Calculated properties

formula	case	method	⁶⁹Ga nuclear quadrupole coupling eQV_zz/h [MHz]	local spin population from Voronoi analysis [electrons]
monoclinic gallium sesquioxide	Nb at the Ga position, charge +1, spin 1/2, on the Ga site with 6 O at a mean 2.00 Å, about Cs symmetry, nucleus: Ga with 4 O at 1.82 to 1.85 Å, 3.35 Å from the atom with the most spin, mean of 2 alike	DD-PBE0 on HSE06 geometries	16.5	0.005
wurtzite gallium mononitride	Ca at the Ga position complexed with As at the N position, charge 0, spin 1/2, about C3v symmetry, nucleus: Ga with 4 N at 1.94 to 1.95 Å, 4.52 Å from the atom with the most spin, mean of 6 alike	PBEsol on HSE06 geometries	3.19	0.002
α-aluminum(III) oxide	La at the Al position complexed with Ga at the Al position, charge +1, spin 1/2, about C1 symmetry, nucleus: Ga with 5 O at 1.82 to 2.12 Å, part of the defect, 2.36 Å from the atom with the most spin	r2SCAN on HSE06 geometries	27.0	-0.005